Calculated properties

| Compound | System | Method | Remark | TS energy referenced to the separated reactants, neutral dangling bond and gas-phase H₂O [eV] |
|---|---|---|---|---|
| threefold-coordinated Ga atom with one dangling bond and three N neighbours, near the interface between SiO₂ and the polar faces of Al₀.₂₅Ga₀.₇₅N | 0.6 Å into the Al0.25Ga0.75N from interface 1, the metal face, (0001), of Al0.25Ga0.75N against SiO2, total charge 0, reaction: among the atoms of Ga• + H2O, a step that breaks Ga-O and O-H and forms Al-O, Ga-H, Ga-O and Ga-O | LC-ωPBE | one path at one site in one model; a more direct path may be much lower; an end point may not be fully relaxed; may include a change elsewhere in the stack; more than one step, with one saddle converged; no saddle lies above both ends; not checked against measurements | 0.46 |
| an As dangling bond (backed by three Ga) near the interface of HfO2 on GaAs(110) | 1.2 Å into the GaAs from interface 2, the lower (110) face of GaAs against HfO2, total charge 0, reaction: As• + H2O → As-OH + H | r2SCAN+rVV10 | one path at one site in one model; the released atom ends up bonded, not free; an end point may not be fully relaxed; more than one step, with one saddle converged; not checked against measurements | 1.11 |